When one impact of a neutral 6.8 eV Xe atom on adsorbate-free Pt(111) (incident at 30° from the normal, on a line that passes 1.24 Å from Pt at the top and 1.32 Å from Pt at the top, slab at 0 K, depths below the host's highest atom, negative above it) is calculated with r2SCAN molecular dynamics (remark: one trajectory, not a mean), the PE gain (t = 366.9 fs) is 1.38 eV.
When wurtzite AlN with Mg on 8.33% of the cation sites and Si on 8.33% of the cation sites (stress-free, one quasi-random Al40Mg4Si4N48 cell, uniform polarization reversal through the layered hexagonal structure) is calculated with HSE06 on r2SCAN+rVV10 geometries (remark: not checked against measurements), the ferroelectric switching barrier is 217.8 meV per formula unit.
We ran PBE0-D3(BJ)//ωB97X-D3(BJ) on the gas-phase dissociative electron attachment e⁻ + AlMe(O2CH) → Al(O2CH) + CH3⁻ (remark: not checked against measurements) and found that its minimum energy thermochemically required for the reaction at 0 K is 2.03 eV.
When hexagonal TaSi2 is calculated with PBEsol + Boltzmann transport (remark: the same calculation in r2SCAN missed its lab check), the electron mean free path in the a direction at 295 K, as the ρλ product over the electron-phonon resistivity is 4.77 nm, the c-axis electron mean free path at 295 K, ρλ/ρph is 8.89 nm, the λe along a (current-weighted, T = 295 K) is 5.65 nm and the c-axis electron mean free path at 295 K (current-weighted average) is 12.0 nm.
When a surface Ni atom (bonded to 5 Si, and to Si of the adsorbate; 1.4 Å below the adsorbate-free surface's top heavy atom) beside reacted SiH2 (split into SiH (on Ni and Si) and H (on Ni)) on clean NiSi(010) (Pnma setting, b the shortest axis) (coverage 0.89 per nm²) is calculated with r2SCAN ΔSCF on r2SCAN+rVV10 geometries (remark: its lab check passed, but had no case like this; the thin slab distorts; the surface is metastable, as it has a lower form; other products may be lower), the Ni 2p3/2 binding energy shift relative to the substrate peak is -0.28 eV, the Ni 2p3/2 XPS shift due to initial-state effects, measured from the substrate's own peak is -0.24 eV and the Ni 2p3/2 XPS shift due to final-state effects, measured from the substrate's own peak is -0.04 eV.
We ran r²SCAN on diffusion of the interstitial Al in bulk rock-salt TiN (remark: not checked against measurements) and found that its energy barrier for migration is 1.90 eV.
We ran HSE06 (relaxed in HSE06) on O_i in a-In-Ga-Zn-O (In:Ga:Zn = 3:2:1) (at a site where it rests at charge 0 as a peroxide ion, with O bonded to Ga at 1.89 Å, Ga at 2.06 Å, and O bonded to Ga at 2.08 Å, In at 2.15 Å, In at 2.34 Å) (remark: a learned potential made the glass; not checked against measurements, and a related check on crystals missed; the RPA puts such levels lower in energy; one site in one model) and found that its (0/2-) thermodynamic transition level below the conduction band edge is 0.68 eV.
When gaseous TaF5(AsH3) (name: (arsine)pentafluorotantalum) is calculated with ωB97X-D3(BJ), the stockholder (Hirshfeld) charge on Ta is 0.84 e, the minimum Hirshfeld atomic charge q(F) is -0.24 e, the Hirshfeld charge of the most positive fluorine atom is -0.20 e and the Hirshfeld charge on the arsine ligand is 0.30 e.
We ran r2SCAN+rVV10 on the band of the O-H stretch of weakly hydrogen-bonded OH bonded to Al (the higher in wavenumber of 2 such; one mode per cell) on AlN(0001) slab with its topmost Al atoms present as 75% Al–OH and 25% Al–H2O (1.0 nm² cell) (remark: the slab has an unscreened polarization field) and found that its average length of the stretching bonds is 0.962 Å and its HB length (H...O) is 2.43 Å.
When AlB2-type TaB2 (r2SCAN structure) is calculated with LAK + Boltzmann transport with a constant mean free path (remark: the same calculation in r2SCAN missed its lab check), the 295 K Hall concentration (unsigned, from the mean Hall coefficient) is 5.59 ×10²² cm⁻³ and the Hall-effect mobility at 295 K per nm of carrier mean free path is 1.96 cm²/(V s).
We ran binary-encounter-Bethe (BEB) theory on Hartree-Fock orbitals with an ωB97M-V threshold on gaseous As(O)H (name: hydridooxoarsenic) (remark: not checked against measurements) and found that its total ionisation cross section σ_ion for 12 eV electrons is 0.257 Å², its total ionisation cross section σ_ion for 15 eV electrons is 0.836 Å², its total ionisation cross section σ_ion for 20 eV electrons is 2.02 Å², its total ionisation cross section σ_ion for 30 eV electrons is 3.69 Å², its total ionisation cross section σ_ion for 50 eV electrons is 5.03 Å² and its total ionisation cross section σ_ion for 70 eV electrons is 5.33 Å².
We ran ωB97M-V/SMD//B3LYP-D4 with 12 explicit outer waters and a learned potential's vibrations on the aqueous conversion of [VO2(C2H3O2)(OH)]⁻ (tetrahedral, singlet, ligand bound by 1 carboxyl O) to [VO2(C2H3O2)(OH)]⁻ (trigonal bipyramidal, singlet, ligand bound by 2 carboxyl O) (ligand, in any protonation state: acetate) (remark: not checked against measurements; unsure by about 10 kJ/mol) and found that its standard Gibbs energy change (ΔG°, 25 °C) is 12.0 kJ/mol.
When F⁻ attack on Si(SiH3)(OH)2–H (molecular model of silicon) in water with rupture of the Si–H bond (3 further explicit waters, etchant at 1 mol/L, associative path) is calculated with r2SCAN-D4/SMD//B3LYP-D4 (remark: this method missed its lab check), the ΔG of the reactant complex vs. separated reactants (25 °C) is 3.3 kJ/mol, the Gibbs free energy change at 25 °C from the separated reactants to transition state 1 (Si-F bond-forming step) is 30.8 kJ/mol, the ΔG(INT1, adduct) at 25 °C relative to separated reactants is 24.6 kJ/mol, the Gibbs energy of the Si–H cleavage transition state (TS2) at 25 °C measured from the reactants at infinite separation is 47.3 kJ/mol, the ΔG(IM2) relative to isolated reactants (bond cleaved, new group on central atom, T = 25 °C) is 41.7 kJ/mol and the ΔG(TS3, H transfer) vs. separated reactants at 25 °C is 52.5 kJ/mol.
We ran RPBE on rescaled rev-vdW-DF2 geometries on interstitial hydrogen just below the palladium (111) surface (1.7 H atoms/nm², most stable site up to 2.15 Å deep) (remark: the same calculation in rev-vdW-DF2 missed its lab check on pure metals) and found that its E_abs = E(host + H) − E(host) − ½ E(H2, gas) is -0.09 eV and its energy relative to adsorbed H is 0.34 eV.
We ran r2SCAN+rVV10 on the reaction O-ZnEt* + H2O → O-Zn(OH)* + C2H6 (co-reactant's ligand exchange; following O-H* + ZnEt2 → O-ZnEt* + C2H6; the grafted Zn is bonded to two O of the surface) on amorphous InGaZnO4 with 6.9 OH/nm² (1.16 nm² cell) (remark: this method missed its lab check on barriers; one patch of a glass that a learned potential made; the barrier may be largely the molecule's release from another site) and found that its activation energy with respect to the adsorbed reactant is 1.25 eV, its ETS − E(separated reactants) is 0.22 eV and its reverse activation barrier measured from the adsorbed final state is 1.03 eV.
We ran r2SCAN+rVV10 on rescaled PBEsol geometries on the step edge parallel to [010] between (100) terraces of Rh (Fm-3m) (unreconstructed, one layer high, from the vicinal (301) surface with terraces 5.7 Å wide) (remark: such dipoles came out smaller than the few measured ones) and found that its electric dipole moment of one repeat length of step (positive for work function change ΔΦ < 0) is 0.248 D.
We ran r²SCAN on Al occupying W sites at the coincidence-lattice interface of tetragonal WSi2(110) against Ti-terminated TiN(111) (one solute atom per 0.71 nm², matched at 4:9 surface cells, rotated by 0.2°, TiN strained by 1.2% and 0.4%) (remark: not checked against measurements; an idealized interface, with no sites tried inside the TiN; the conductor would break within itself first) and found that its E_seg at the TiN fracture surface vs. a bulk WSi2 substitutional site (negative = bound) is -2.52 eV.
When H in an interstitial position in Ge (net spin 0 μB at charge +1 and 1 μB at charge 0) is calculated with DD-r2SCAN (remark: one charge is never the lowest (negative U); depends on the cell's size; such values missed their lab check), the E_rel (q = +1, from the q = 0 geometry) is 0.02 eV, the Huang-Rhys parameter for charge state +1, from the relaxed geometry of charge state 0 is 1.1, the effective vibrational energy ħΩ of the charge +1 state along the +1/0 configuration coordinate is 17 meV, the E_rel (q = 0, from the q = +1 geometry) is 0.01 eV, the Huang-Rhys parameter for charge state 0, from the relaxed geometry of charge state +1 is 0.87 and the effective vibrational energy ħΩ of the charge 0 state along the +1/0 configuration coordinate is 13 meV.
We ran LAK on r2SCAN geometries on an In atom (bonded to 5 O; 3.51 Å from the defect) at an O vacancy holding two H (charge +2; as one H on metal and a hydroxyl; the missing O was bonded to 4 In; nearest metals In at 2.1 Å, In at 2.2 Å, In at 2.7 Å, In at 3.1 Å and In at 3.5 Å) in a-In-Zn-O (cation ratio In:Zn = 2:1) (remark: such values missed their lab check, which had only other elements; a learned potential made the glass) and found that its C_Q (e²qQ/h) of ¹¹⁵In is 331 MHz.
We ran B2GP-PLYP-D3(BJ)//ωB97X-D3(BJ) on gaseous MoCp(OH)2 (name: (cyclopentadienyl)dihydroxomolybdenum) (remark: not checked against measurements) and found that its vertical detachment energy (VDE) of the anion is 1.08 eV.
We ran r2SCAN on HSE06 geometries on a complex of substitutional As on the Si site and an O interstitial in alpha-quartz SiO2 (P3221) (charge 0, spin 1/2, about C1 symmetry, nucleus: As with 5 O at 1.71 to 1.78 Å, part of the defect, 1.72 Å from the atom with the most spin) and found that its ⁷⁵As nuclear quadrupole coupling constant is -52.2 MHz and its Voronoi spin population of the atom is -0.021 electrons.
When the NH(a) → H(a) + N(a) dissociation step on the Ir(111) facet is calculated with r2SCAN+rVV10//rev-vdW-DF2 (remark: the same calculation in rev-vdW-DF2 missed its lab check), the ETS − EIS, with the adsorbed reactant as initial state is 1.21 eV.
We ran HSE06 ΔSCF on r2SCAN+rVV10 geometries on a C atom (bonded to O and Co; C-O 1.18 Å, C-Co 1.67 Å) of intact adsorbed CoCp(CO)2 on F/a-Al2O3 at 7.2 F atoms nm⁻² (coverage 0.90 per nm²) (remark: not checked against measurements; one small patch, and a learned potential made the glass; the surface is metastable, as it has a lower form; a bond of the surface opens) and found that its core-level C 1s binding-energy shift (relative to C bonded to O and Co in gaseous CoCp(CO)2) is 0.59 eV.
When the reaction HfCp(NMe2)3 → C11H22HfN3* + H* (by C-H scission; HfCp(NMe2)3 = (cyclopentadienyl)tris(dimethylamido)hafnium) at a full inhibitor layer of benzenethiol (bound by PhSH → C6H5S* + ½ H2; 5.4 per nm²) on Cu(111) (clean surface) (1.48 nm² cell) is calculated with r2SCAN+rVV10 (remark: not checked against measurements; a surface atom is drawn up, over an unknown barrier; from a constrained structure, not a true saddle; its electronic state is in doubt), the energy of the transition state with respect to the separated reactants is 3.28 eV, the energy barrier with respect to the adsorbed state is 3.93 eV and the transition-state energy difference between the inhibited and uninhibited surfaces (inhibited − uninhibited, each at its best site) is 3.92 eV.
When the aqueous reaction H2F2O2Si2 (SMILES F[Si]1(F)O[SiH2]O1) + H2O → SiF2(OH)(OSiH2OH) (undissociated molecules at 1 mol/L in pure water, no explicit solvent) is calculated with ωB97M-V/SMD//B3LYP-D4 (remark: checked against only a few measurements), the change in Gibbs energy on reaction at 25 °C is -106.8 kJ/mol and the Eel(products) − Eel(reactants) is -131.2 kJ/mol.
When substitutional W on the Zn site in ZnSe (in the growth that favours it most, with chemical potentials relative to the elements of 0 eV for W and -0.79 eV for Zn) is calculated with r2SCAN with HSE06 band edges (remark: not checked against measurements), the formation energy at the VBM for charge state +2 is 0.93 eV, the formation energy at the VBM for charge state +1 is 2.19 eV, the formation energy at the VBM for charge state 0 is 4.17 eV, the formation energy at the VBM for charge state -1 is 7.14 eV and the formation energy with the Fermi level at midgap is 3.35 eV.
When an O atom (bonded to 2 In and 2 Zn; 3.25 Å from the defect) at an O vacancy (charge 0; the missing O was bonded to 2 In and 2 Zn; nearest metals Zn at 1.6 Å, In at 2.0 Å, Zn at 2.2 Å, In at 2.6 Å and Zn at 2.7 Å) in a-In-Zn-O (cation ratio In:Zn = 1:3) is calculated with LAK on r2SCAN geometries (remark: such values missed their lab check; a learned potential made the glass; it may ionize in a larger cell), the ¹⁷O quadrupolar coupling constant C_Q is 2.98 MHz.
When phenylphosphonic acid adsorbed on amorphous HfO2 with 6.7 OH/nm² (1.19 nm² cell) is calculated with transition-state theory on rev-vdW-DF2//r2SCAN+rVV10 (remark: not checked against measurements; one patch of a glass that a learned potential made), the Arrhenius parameter Ea of molecular desorption at 250 °C is 1.82 eV, the common logarithm of k_des in s⁻¹ for the molecularly adsorbed species leaving intact at 150 °C is -1.6, the common logarithm of k_des in s⁻¹ for the molecularly adsorbed species leaving intact at 250 °C is 2.6, the common logarithm of k_des in s⁻¹ for the molecularly adsorbed species leaving intact at 350 °C is 5.4 and the common logarithm of k_des in s⁻¹ for the molecularly adsorbed species leaving intact at 450 °C is 7.4.
We ran transition-state theory on rev-vdW-DF2//r2SCAN+rVV10 on the reaction MoF6 → MoF5* + F* on wurtzite-type CoO(0001) surface with a bridging OH coverage of 5.7 nm⁻² (model of the native oxide of Co) (1.40 nm² cell, gas at 10 Pa) (remark: this method missed its lab check on sticking probabilities; a higher saddle may lie on the way; a lower path may exist; a structure isn't fully relaxed; other bonds change too; the saddle may be that of another motion; this method nearly closes the oxide's gap) and found that its decadic logarithm of the reverse reaction rate constant, k in s⁻¹, at 250 °C is 9.5.
When a 180° domain wall on the (010) plane of Pca2_1 Hf0.250Zr0.750O2 (with the tetragonal pattern reversed and the polar layers in register, which is locally Pbca, one random arrangement of 168 sites) is calculated with PBEsol on r2SCAN+rVV10 geometries (remark: not checked against measurements), the domain wall energy density is -17 mJ/m² and the mean barrier for the wall to move one step, held flat (with oxygen crossing the cation plane) is 220 mJ/m².
We ran PBEsol + defect scattering theory on substitutional Cl (Cl_Si) in the off-centre configuration in W5Si3 (I4/mcm) (the 4a Si site) (remark: not checked against measurements; spin-orbit coupling would change it) and found that its direction-averaged residual resistivity per atomic percent in the dilute limit is 40.0 μΩ cm per at.%.
When substitutional H on the Te site in rhombohedral Sb2Te3 (R-3m) (on the 6c site with 3 Sb neighbours at a mean 3.00 Å) is calculated with r2SCAN+rVV10 with HSE06 band edges (remark: a charge may not be stable; a further charge may be stable; this method missed its lab check), the q_min (lowest stable charge state) is -1 e.